formula; case; method; remark; NQCC C_Q for ¹⁷O [MHz]
amorphous InGaZnO4 of low density (5.24 g/cm³); "O atom (bonded to 2 In and 2 Ga; 3.05 Å from the defect) at interstitial H (charge -1; as H on metal; nearest metals In at 1.7 Å, Ga at 3.1 Å, Ga at 3.5 Å, Zn at 3.7 Å and Ga at 3.7 Å)"; LAK on r²SCAN geometries; "such values missed their lab check; a learned potential made the glass; usually not the lowest form at this charge"; -2.35